Computed values

CsKTaBr₄I₂ [I4̄m2]
functional: TM
remark: doubtful: the cell and its end members may not have kept one structure
mixing enthalpy with respect to I4/mmm Cs₂TaBr₄I₂ and I4/mmm K₂TaBr₄I₂: 4.239 meV per atom